{"compound": "non-crystalline InGaZnO4", "system": "O atom (bonded to 2 Ga and 1 Zn; 3.70 Å from the defect) at interstitial H (charge +1; as a hydroxyl; nearest metals Ga at 2.4 Å, Ga at 2.5 Å, Zn at 2.7 Å, Ga at 3.0 Å and Ga at 3.1 Å)", "method": "HSE06 on r2SCAN geometries", "remark": "such values missed their lab check; a learned potential made the glass", "¹⁷O C_Q [MHz]": 5.67}
{"compound": "rhenium-doped 2H-MoSe2 (P63/mmc) at a doping level of 3.2×10²⁰ atoms/cm³ (2% Mo-site substitution)", "system": "bulk layered crystal, periodic array of neutral dopants, at the undoped r2SCAN+rVV10 lattice, no spin-orbit coupling", "method": "TASK on r2SCAN+rVV10 geometries", "remark": "not checked against measurements; its carriers are neither clearly free nor bound", "VBM shift upon doping, with host-core alignment [eV]": -0.017, "valence-band-edge spectral weight after doping [%]": 99, "Re share of the VB edge [%]": 1.0, "valence band edge spin splitting (minority minus majority) [eV]": 0.015}
{"compound": "amorphous SiO2 with 4.1 OH/nm²", "system": "reaction O-H* + RuO4 → O-RuO3(OH)* at a full inhibitor layer of trimethoxy(phenyl)silane (bound by SiPh(OMe)3 + H* → SiC8H11O2* + CH4O; 2.1 per nm²), less one molecule per cell,, 1.45 nm² cell", "method": "optB88-vdW//r2SCAN+rVV10", "remark": "not checked against measurements; a lower path may exist; one patch of a glass that a learned potential made; the reference layer relaxed to a lower form; the slab has a lower form", "transition-state energy referenced to the reactants at infinite separation [eV]": 0.82, "energy barrier with respect to the adsorbed state [eV]": 1.50, "shift of the transition-state energy by the inhibitor, inhibited less uninhibited surface, each at its best site [eV]": 0.29}
{"compound": "Ru", "space_group": "P63/mmc, no. 194", "system": "free-standing 2.35 nm thick (10-10) film, 20 atomic layers, both faces Ru-terminated and cut 0.78 Å above the next layer", "method": "r2SCAN", "remark": "magnetic here, unlike the bulk, perhaps spuriously; functionals differ widely on its moments", "g(E_F), electronic density of states per atom at the Fermi level [states/(eV atom)]": 0.831}
{"compound": "Ge-site-doped SiGe (F-43m) with 3.7×10²⁰ Ga atoms per cm³ (1.56% of that sublattice)", "system": "ordered alloy, periodic array of neutral dopants, at the undoped r2SCAN lattice, no spin-orbit coupling", "method": "TASK on r2SCAN geometries", "remark": "not checked against measurements", "height of the L valley above the bottom of the conduction band in the pure host [eV]": 0.541, "L-valley energy shift with respect to the CB edge due to doping [eV]": -0.002}
{"compound": "a-InGaZnO (In:Ga:Zn = 2:1:1)", "system": "99 O atoms, defect-free, quenched sample 7", "method": "r2SCAN", "remark": "not checked against measurements; a learned potential made the glass", "standard deviation of the initial-state O 1s core-level shift across atoms [eV]": 0.32, "min. O 1s ΔE_B (initial state, vs. mean) [eV]": -0.68, "maximum initial-state O 1s binding-energy shift relative to the mean over these atoms [eV]": 0.89}
{"compound": "Cl⁻ formation from gas-phase GeCl2(C2H4)⁻ by neutral loss of GeCl(C2H4)", "method": "ωB97M-V//ωB97X-D3(BJ)", "remark": "not checked against measurements", "energy change on dissociation at 0 K [eV]": 1.42}
{"compound": "gas-phase reaction Si2Cl6 + HF → SiFCl3 + SiHCl3", "method": "PBE0-D3(BJ)", "remark": "not checked against measurements", "ΔH_298K for the reaction [kJ/mol]": -120.0, "molar reaction entropy Δ_rS_m at 298 K and 1 bar [J/(mol K)]": 26}
{"compound": "the aqueous reaction HF + Si(OH)3(CH2OH) → CH3OH + SiF(OH)3", "system": "undissociated molecules at 1 mol/L in pure water, no explicit solvent", "method": "LC-ωPBE-D3(BJ)/SMD//B3LYP-D4", "remark": "checked against only a few measurements; the continuum hydrates HF too weakly", "reaction Gibbs energy Δ_rG at 25 °C [kJ/mol]": -147.7}
{"compound": "gaseous AlBrI", "system": "name: bromoiodoaluminium", "method": "binary-encounter-Bethe (BEB) theory on Hartree-Fock orbitals with an ωB97M-V threshold", "remark": "not checked against measurements", "total ionisation cross section σ_ion for 10 eV electrons [Å²]": 0.333, "total ionisation cross section σ_ion for 12 eV electrons [Å²]": 1.22, "total ionisation cross section σ_ion for 15 eV electrons [Å²]": 3.65, "total ionisation cross section σ_ion for 20 eV electrons [Å²]": 7.01, "total ionisation cross section σ_ion for 30 eV electrons [Å²]": 10.5, "total ionisation cross section σ_ion for 50 eV electrons [Å²]": 12.4}
{"compound": "cleavage of the HfCl–F bond in gas-phase HfFCl", "method": "B2GP-PLYP-D3(BJ)//ωB97X-D3(BJ)", "remark": "not checked against measurements; spin-contaminated", "bond strength (BDE, 0 K) [eV]": 6.85}
{"compound": "decomposition of adsorbed Al(N(CH3)2)2I to adsorbed Al(N(CH3)2)2 and adsorbed I on γ-TiAl(110) with Al termination", "method": "RPBE//rev-vdW-DF2", "forward barrier E_a,fwd, referenced to the adsorbed reactant [eV]": 0.21, "E_a,app (from the gas-phase reactant) [eV]": -1.19}
{"compound": "bare TiN(100) surface", "system": "reaction Ru(EtCp)(dmpd) → Ru(EtCp)* + dmpd* (Ru(EtCp)(dmpd) = (2,4-dimethylpentadienyl)(ethylcyclopentadienyl)ruthenium) at a full inhibitor layer of butanal (bound by butanal → C4H7O* + ½ H2; 5.6 per nm²), 1.78 nm² cell, gas at 10 Pa", "method": "transition-state theory on optB88-vdW//r2SCAN+rVV10", "remark": "not checked against measurements; a surface atom is drawn up, over an unknown barrier; from a constrained structure, not a true saddle; the inhibitors move aside, over an unknown barrier; with estimated vibrations", "log10 of the surface reaction rate constant relative to the adsorbed state, k in s⁻¹, T = 250 °C": -58.6}
{"compound": "two-atom system of uncharged Be and Nb in free space", "system": "lowest electronic state found, the interaction energy over the bare nuclei's repulsion", "method": "scalar-relativistic r2SCAN", "remark": "not checked against measurements", "V(r)/[Z₁Z₂e²/(4πε₀r)] at a separation of 0.35 Å": 0.149, "V(r)/[Z₁Z₂e²/(4πε₀r)] at a separation of 0.4 Å": 0.121, "V(r)/[Z₁Z₂e²/(4πε₀r)] at a separation of 0.45 Å": 0.0987, "V(r)/[Z₁Z₂e²/(4πε₀r)] at a separation of 0.5 Å": 0.0811, "V(r)/[Z₁Z₂e²/(4πε₀r)] at a separation of 0.6 Å": 0.0566, "V(r)/[Z₁Z₂e²/(4πε₀r)] at a separation of 0.7 Å": 0.0405}
{"compound": "F-passivated Si(100)-2×1 surface made up of F–Si–Si–F dimers", "system": "band of the Si-F stretch of F bonded to Si (8 modes per cell), 1.2 nm² cell", "method": "PBEsol", "ω_harm (intensity-weighted mean) [cm⁻¹]": 869}
{"compound": "rock salt Al0.67Sc0.33N with Zn on 6.25% of the cation sites and compensating vacancies on 2.08% of the N sites", "system": "stress-free, one quasi-random Al29Sc16Zn3N47 cell", "method": "r2SCAN+rVV10", "effective coordination number of N": 5.7, "average first-shell bond length of N [angstrom]": 2.096}
{"compound": "a 4-atom Au cluster on Rh(111)", "system": "lowest form found, unreacted with the surface", "method": "PBEsol", "remark": "the same calculation in r2SCAN+rVV10 missed its lab check; a larger cell may hold a lower, longer shape", "island binding energy per atom with respect to well-separated adatoms (> 0 if bound) [eV]": 0.23, "ΔE for detaching one adatom to infinite separation on the surface [eV]": 0.36, "formation energy per atom relative to the bulk metal [eV]": 0.12, "per-atom atomization energy of the supported cluster, to free atoms and the bare surface [eV]": 3.61, "dissociation energy into adsorbed 2-atom and 2-atom clusters [eV]": 0.52}
{"compound": "W(CO)(ads) → W(ads) + CO(ads) on W(110)", "method": "rev-vdW-DF2", "remark": "this method puts whole depositions too far uphill", "reaction energy with each species adsorbed separately [eV]": 0.05}
{"compound": "Rh self-diffusion along the coincidence interface of Rh(111) with N-terminated WC-type TaN(0001)", "system": "matched at 16:13 surface cells, rotated by 13.9°, TaN strained by 1.5% and 1.5%", "method": "PBEsol", "remark": "the same calculation in r2SCAN missed its lab check; an idealized interface", "energy of formation of a Rh vacancy [eV]": 0.44, "Rh self-interstitial atom formation energy [eV]": 4.87}
{"compound": "rhombohedral AlF3", "system": "point defect Cr_Al", "method": "r2SCAN", "no. of unpaired electrons for defect charge +2": 1, "no. of unpaired electrons for defect charge +1": 2, "no. of unpaired electrons for defect charge 0": 3, "no. of unpaired electrons for defect charge -1": 4, "on-site magnetic moment of Cr in the +2 charge state, integrated over the PAW sphere [Bohr magnetons]": 1.07, "on-site magnetic moment of Cr in the +1 charge state, integrated over the PAW sphere [Bohr magnetons]": 1.83}
{"compound": "bare Mo(110)", "system": "surface Mo atom (bonded to 10 Mo, and to F of the adsorbate; level with the adsorbate-free surface's top heavy atom; one of 4 alike) beside intact adsorbed MoF6, coverage 0.89 per nm²", "method": "r2SCAN+rVV10", "remark": "at best metastable, as a reacted form is lower", "smallest bond length d(Mo–Mo) [angstrom]": 2.64, "upper end of the Mo–Mo bond-length range [angstrom]": 3.30, "molybdenum–fluorine bond distance to the adsorbate [angstrom]": 2.23}
{"compound": "reaction SiH4* + Cl* → SiH3* + HCl* on Si-terminated C54-TiSi2(111) precovered with 7.3 Cl per nm²", "system": "1.36 nm² cell", "method": "harmonic transition-state theory on r2SCAN+rVV10//rev-vdW-DF2", "remark": "the same calculation in rev-vdW-DF2 missed its lab check on clean surfaces' barriers; the surface itself rearranges; the layer rearranges into a lower form than its reference; an adsorbed state may be short-lived; the layer has a lower arrangement that the search missed; the layer rearranges into a higher form than its reference, and a lower one may exist; may include a further rebuilding of the surface; a lower path may have been missed", "log10 of the site-normalized forward rate constant in s⁻¹ at unit coverages, 200 °C": -5.9, "log10 of the site-normalized forward rate constant in s⁻¹ at unit coverages, 300 °C": -3.1, "log10 of the site-normalized forward rate constant in s⁻¹ at unit coverages, 400 °C": -1.0, "lg(k_rev/s⁻¹) at 300 °C, site-normalised, unit coverages": 1.7}
{"compound": "cleavage of the Si–C bond in Si(OH)3-CH2CH2SiH3 (model cluster for SiC or SiCO) by aqueous F⁻", "system": "3 further explicit waters, etchant at 1 mol/L, associative path", "method": "ωB97M-V/SMD//B3LYP-D4", "remark": "this method missed its lab check", "relative electronic energy of the pre-reactive complex (separated reactants set to zero) [kJ/mol]": -59.5, "electronic energy of the first transition state (Si-F bond formation) relative to the separated reactants [kJ/mol]": -20.5, "ΔE_el(separated reactants → intermediate adduct) [kJ/mol]": -36.4, "electronic energy of the second transition state (Si–C bond breaking with hydrogen transfer) with respect to the isolated reactants [kJ/mol]": 99.1, "ΔE_elec of the product complex vs. separated reactants [kJ/mol]": -134.5}
{"compound": "gaseous SO2H2", "system": "name: dihydridodioxosulfur", "method": "r2SCAN-D4//ωB97X-D3(BJ)", "remark": "not checked against measurements; the ion is at best metastable", "first adiabatic ionization energy [eV]": 11.53, "anion VDE [eV]": 1.67}
{"compound": "the reaction Mo((CH3)3CN)2(N(CH3)2)(NH2)* → Mo((CH3)3CN)2(NH2)* + N(CH3)2* on Mo/N-terminated β-Mo2N(001)", "method": "r2SCAN+rVV10//rev-vdW-DF2", "remark": "this method puts whole depositions too far uphill; the program warned about an electronic state", "reaction energy with each species adsorbed separately [eV]": 0.72}
{"compound": "missing germanium atom near the interface of pseudomorphic Si0.75Ge0.25 on Si(001)", "system": "3.4 Å into the Si0.75Ge0.25 from interface 1, at a site bonded to 2 Ge + 2 Si", "method": "HSE06", "remark": "one site in one model; includes a wider rearrangement of the stack; this method missed its lab check; includes rebonding", "E_T,vert(-1→-2) − E_V(Si0.75Ge0.25) [eV]": 0.89, "reorganisation energy released in charge state -2 after vertical charge transition from -1 [eV]": 0.24, "E_T,vert(-2→-1) − E_V(Si0.75Ge0.25) [eV]": 0.46, "reorganisation energy released in charge state -1 after vertical charge transition from -2 [eV]": 0.20, "configuration coordinate displacement ΔQ for the -1/-2 transition [amu^½ Å]": 3.8}
{"compound": "β-Si3N4", "space_group": "P63/m", "system": "C on Si's site next to interstitial H, net spin 0 μB at charge +1 and 1 μB at charge 0", "method": "HISS", "remark": "one charge is never the lowest (negative U); such values missed their lab check", "Franck–Condon shift d_FC in charge state +1, from the geometry of charge state 0 [eV]": 1.30, "Franck–Condon shift d_FC in charge state 0, from the geometry of charge state +1 [eV]": 1.08}
{"compound": "AlN", "system": "point defect V_Al, charge 0, spin 3/2, about C3v symmetry, nucleus: Al with 4 N at 1.89 to 1.91 Å, 5.94 Å from the atom with the most spin", "method": "HSE06", "remark": "the isotropic part lacks core polarization", "smallest-magnitude principal component of A(²⁷Al) [MHz]": 0.86, "principal ²⁷Al hyperfine coupling of second-largest magnitude [MHz]": 0.86, "largest-magnitude principal value of the ²⁷Al hyperfine tensor [MHz]": 1.26}
{"compound": "platinum adatom on copper (100)", "method": "PBEsol", "remark": "the same calculation in r2SCAN+rVV10 missed its lab check on metal adatoms", "adsorption energy relative to the free atom (negative = bound) [eV]": -5.588}
{"compound": "CH2NH(ads) → CH2(ads) + NH(ads) on Mo5Si3(110) with Si termination", "method": "RPBE//rev-vdW-DF2", "remark": "not checked against measurements", "reaction energy with each species adsorbed separately [eV]": -0.55}
{"compound": "thermal ALD of Al3Sc on Al/Sc-terminated Al3Sc(111) from Sc(Me-amd)3, then Al(N(CH3)2)3, then H2", "system": "doses: 10 Pa for 2 s then 100 Pa for 10 s then 100 Pa for 10 s, with 5 s purges, Me-amd: N,N'-dimethylacetamidinate", "method": "a mean-field microkinetic model on optB88-vdW//rev-vdW-DF2 (worse than guessing on published processes)", "remark": "this model missed its lab check; the precursor already loosens a ligand as it lands; the model has no sink for the precursor's carbon, so any that stays limits growth; saturation is unsure, as dense layers rebuild the surface; no growth of Al3Sc, with solid ScN favoured; that may be false, as this functional puts deposition too far uphill; not yet steady", "net Al GPC at 400 °C [atoms/nm²]": 0.00, "net Sc GPC at 400 °C [atoms/nm²]": 0.040}
{"compound": "solid Zr(BH4)4", "system": "molecular crystal, space group P-43m, 1 formula unit per primitive cell", "method": "rev-vdW-DF2", "remark": "this method missed its lab check on differences between like compounds; melting and decomposition are ignored; the crystal has an imaginary mode; this functional's sublimation energies depend on the pseudopotentials", "base-10 logarithm of the vapor pressure in Pa at -25 °C": 0.2, "base-10 logarithm of the vapor pressure in Pa at 25 °C": 2.4, "base-10 logarithm of the vapor pressure in Pa at 75 °C": 3.9, "solid–vapour equilibrium temperature at 1 Torr [K]": 291}